Formula	Symmetry	Functional	Formation enthalpy [eV per atom]
magnesium mercury zinc selenide Mg2HgZn2Se5	I-4m2	HSE06	-0.97
As2TeSe2	R3m	r2SCAN	-0.05
TaSbO5	Cc	r²SCAN+rVV10	-2.33
Rb2Cu9CdV6O26	Pm	r²SCAN+U	-1.70
Ag2FeSiS4	Pmn21	r2SCAN	-0.49
GaGeBi	I4mm	r²SCAN+rVV10	0.28
strontium lanthanum oxide Sr2La2O5	Cmce	r²SCAN+rVV10	-3.38
potassium sodium arsenide K2NaAs	P63/mmc	r2SCAN	-0.52